* SnGeTe3 (space group R-3, No. 148): r2SCAN+rVV10 formation energy -0.04 eV/atom
* GaHCl (space group I4/mmm): WC formation energy -0.44 eV/atom
* Cs2TeCl4I2 (space group I4/mmm): DFT-LDA (remark: doubtful: it includes the strain energy of another functional's geometry) formation energy -1.37 eV/atom
* Ta3Al5 (space group Fmm2, No. 42): r²SCAN formation energy -0.14 eV/atom
* BeHg3TeS3 (space group R3m, No. 160): GGA-PBEsol formation energy -0.31 eV/atom
* GaAlTeS2 (space group Cmc21, No. 36): rSCAN (remark: doubtful: it includes the strain energy of another functional's geometry) formation energy -0.78 eV/atom
* Ag2GaBSeS3 (space group P1, No. 1): r2SCAN+D3(BJ) formation energy -0.49 eV/atom
* ZnAlAsO (space group Pca21, No. 29): GGA-PBEsol formation energy -0.98 eV/atom
* CoPt2Sn (space group P4/mmm, No. 123): r2SCAN+rVV10 (remark: not the ground state) formation energy -0.27 eV/atom
* ScPd2Ga2 (space group P-3m1): HSE formation energy -0.87 eV/atom
* LiBa2NS (space group P4/mmm, No. 123): GGA-PBEsol (remark: doubtful: two programs disagree under PBEsol) formation energy -1.09 eV/atom
* Hf2ZrS2TeSe3 (space group Cm, No. 8): PET-MAD-S 1.6 (machine-learned potential) (remark: doubtful: it includes the strain energy of another functional's geometry) formation energy -1.56 eV/atom